non-crystalline In–Ga–Zn oxide with [In]:[Ga]:[Zn] = 1:2:1, O atom (bonded to 2 In and 1 Ga at 1.82 to 2.16 Å), defect-free quenched configuration #7 by LAK on r²SCAN geometries (remark: such values missed their lab check; a learned potential made the glass) => oxygen-17 quadrupolar coupling C_Q 4.95 MHz
amorphous In-Ga oxide (In:Ga = 2:1), O atom (bonded to 3 In and 1 Ga; 3.31 Å from the defect) at interstitial H (charge -1; as a hydroxyl; nearest metals In at 2.8 Å, In at 2.9 Å, Ga at 2.9 Å, In at 3.0 Å and In at 3.1 Å) by HSE06 on r²SCAN geometries (remark: such values missed their lab check; a learned potential made the glass; metals trap two of the electrons, and in HSE06 such forms are almost never as stable as charge +1; includes a lasting rearrangement of the glass) => oxygen-17 quadrupolar coupling C_Q 2.99 MHz
amorphous indium gallium oxide with an atomic In:Ga ratio of 1:5, O atom (bonded to 2 Ga; 3.11 Å from the defect) at interstitial H (charge -1; as a hydroxyl; nearest metals Ga at 2.6 Å, In at 2.7 Å, Ga at 2.8 Å, Ga at 3.1 Å and Ga at 3.2 Å) by LAK on r²SCAN geometries (remark: such values missed their lab check; a learned potential made the glass; metals trap two of the electrons, and in HSE06 such forms are almost never as stable as charge +1; includes a lasting rearrangement of the glass) => oxygen-17 quadrupolar coupling C_Q -6.88 MHz
amorphous gallium zinc oxide with an atomic Ga:Zn ratio of 1:1, O atom (bonded to 2 Ga and 1 Zn; 3.55 Å from the defect) at interstitial H (charge -1; as H on metal; nearest metals Zn at 1.6 Å, Zn at 1.7 Å, Ga at 3.2 Å, Ga at 3.2 Å and Ga at 3.5 Å) by r2SCAN (remark: such values missed their lab check; a learned potential made the glass; usually not the lowest form at this charge; includes a lasting rearrangement of the glass) => oxygen-17 quadrupolar coupling C_Q 4.69 MHz, electric field gradient asymmetry parameter 0.87
amorphous indium zinc oxide with an atomic In:Zn ratio of 5:1, O atom (bonded to 2 In and 1 Zn; 2.58 Å from the defect) at an O vacancy holding two H (charge 0; as two H on metals; the missing O was bonded to 3 In; nearest metals In at 2.0 Å, In at 2.1 Å, In at 2.2 Å, In at 3.3 Å and Zn at 3.3 Å) by r2SCAN (remark: such values missed their lab check; a learned potential made the glass) => oxygen-17 quadrupolar coupling C_Q 4.63 MHz, electric field gradient asymmetry parameter 0.38
amorphous Ga-Zn oxide (Ga:Zn = 1:5), O atom (bonded to 4 Zn at 1.92 to 2.02 Å), defect-free, quenched sample 7 by LAK on r²SCAN geometries (remark: such values missed their lab check; a learned potential made the glass) => oxygen-17 quadrupolar coupling C_Q -1.19 MHz
amorphous InGaZnO4 of low density (5.24 g/cm³), O atom (bonded to 4 In; 3.48 Å from the defect) at interstitial H (charge -1; as a hydroxyl; nearest metals Zn at 2.6 Å, In at 2.7 Å, Ga at 3.4 Å, Ga at 3.5 Å and Zn at 3.6 Å) by r2SCAN (remark: such values missed their lab check; a learned potential made the glass; metals trap two of the electrons, and in HSE06 such forms are almost never as stable as charge +1; includes a lasting rearrangement of the glass) => oxygen-17 quadrupolar coupling C_Q 2.27 MHz, electric field gradient asymmetry parameter 0.81
non-crystalline In–Ga–Zn oxide with [In]:[Ga]:[Zn] = 1:4:1, O atom (bonded to 2 In and 1 Ga; 3.39 Å from the defect) at an O vacancy with one H 3.1 Å away (charge -1; as H on metal; the missing O was bonded to 3 Ga; the metals nearest to the vacant site are Ga at 1.6 Å, Ga at 2.3 Å, Ga at 2.6 Å, Ga at 3.0 Å and Zn at 3.2 Å) by HSE06 on r²SCAN geometries (remark: such values missed their lab check; a learned potential made the glass; it may ionize in a larger cell; metals trap two of the electrons, and in HSE06 such forms are almost never as stable as charge +1; includes a lasting rearrangement of the glass) => oxygen-17 quadrupolar coupling C_Q 6.05 MHz